Compound  Case  Theory  Effective coordination number of Eu  Average bond length of Eu [Å]  Effective coordination number of Zr  Average bond length of Zr [Å]  Effective coordination number of O  Average bond length of O [Å]
tetragonal P42/nmc ZrO2 with Eu substituting 12.5% of the cation sites and charge-compensating vacancies on 3.12% of the O sites  fully relaxed, single Zr28Eu4O62 SQS  r2SCAN+rVV10  7.8  2.371  6.7  2.153  3.4  2.173